At the DFT-r2SCAN level, Rb2SrHfO4 [I-4] shows a D_calc of 4.72 g/cm^3, a decomposition energy (negative if stable) of 80 meV atom⁻¹ and a crystal binding energy relative to isolated atoms of 5.31 eV atom⁻¹.
According to r2SCAN+rVV10, trigonal CoTaTe2 [P3m1, No. 156] has a D_calc of 8.69 g/cm^3 and a crystal binding energy relative to isolated atoms of 4.97 eV atom⁻¹.
At the r2SCAN+D4 level, Ta2O3(C2O4)2 [Cmmm] shows a D_calc of 3.98 g/cm^3 and a decomposition energy (negative if stable) of 131 meV atom⁻¹.
At the r2SCAN+rVV10 level, Te3Cl2 [P21/c] shows a D_calc of 4.88 g/cm^3, a decomposition energy (negative if stable) of -18 meV atom⁻¹ and a crystal binding energy relative to isolated atoms of 2.45 eV atom⁻¹. As measured, Te3Cl2 (P21/c) has a density of 4.9 g/cm³ (single crystal, observed density, direct density measurement).